Calculated properties

LDA run on (1 0 0)-oriented monoclinic Zn9Hf2Sc surface [C2/m], t_film = 4.2 Å finished: density of states within about 0.2 eV of the Fermi level = 0.979 states/eV per atom